First-principles data

wolframite-type ScNbO4 in P2/c, no. 13 | r2SCAN shifted to the HSE06 gap | refractive index nb at 589 nm: 2.15 | principal index of refraction at λ = 589 nm with vibration direction 20° from c: 2.24 | n (λ = 589 nm, E at 21° to a): 2.26
Sc4Hf3O12 in P-1 | r2SCAN shifted to the HSE06 gap | n (λ = 589 nm, E at 60° to a): 2.04 | n (λ = 589 nm, E at 30° to a): 2.07 | principal index of refraction at λ = 589 nm with vibration direction 37° from c: 2.08
NaAlTeS in Cc, no. 9 | r2SCAN+rVV10 shifted to the HSE06 gap | principal index of refraction at λ = 589 nm with vibration direction 7° from c: 2.24 | refractive index nb at 589 nm: 2.38 | refractive index n for 589 nm light polarised nearly normal to the b–c plane: 2.42
Fe2ScO2(BO3) in Pbam | r2SCAN+U shifted to the HSE06 gap | a-axis refractive index at 589 nm: 2.03 | refractive index nb at 589 nm: 1.99 | refractive index along the c axis at 589 nm: 1.97
Ca2PuO4 in Pbam, no. 55 | r2SCAN shifted to the HSE06 gap | a-axis refractive index at 589 nm: 1.93 | refractive index nb at 589 nm: 1.98 | refractive index along the c axis at 589 nm: 2.00
C11H10N2O3 in P21/m, no. 11 | r2SCAN+rVV10 shifted to the HSE06 gap | n (λ = 589 nm, E at 34° to a): 1.49 | refractive index nb at 589 nm: 1.88 | principal index of refraction at λ = 589 nm with vibration direction 37° from c: 2.49
C8H8Cl2CuN4O8 in C2/c, no. 15 | r2SCAN+rVV10 shifted to the HSE06 gap | principal index of refraction at λ = 589 nm with vibration direction 40° from c: 1.68 | refractive index nb at 589 nm: 1.73 | n (λ = 589 nm, E at 32° to a): 1.81
Rb2HgZn2Se4 in C2/m, no. 12 | r2SCAN+rVV10 shifted to the HSE06 gap | n (λ = 589 nm, E at 48° to a): 2.44 | principal index of refraction at λ = 589 nm with vibration direction 29° from c: 2.65 | refractive index nb at 589 nm: 2.70